Computed values

Q: What does PBEsol+DMFT give for a Mg-for-Ti substitution in Au₂Ti (space group I4/mmm, tetragonal) (20% Mg)?
A: The largest lasting moment of a d shell in the paramagnet is 0.255 μB and the largest instantaneous moment of a d shell is 1.665 μB.

Q: What does PBEsol+DMFT give for Rh6CrReAs8 (space group Cm)?
A: The largest lasting moment of a d shell in the paramagnet is 1.596 μB, the largest instantaneous moment of a d shell is 2.456 μB and the mass enhancement of the quasiparticles is 2.355.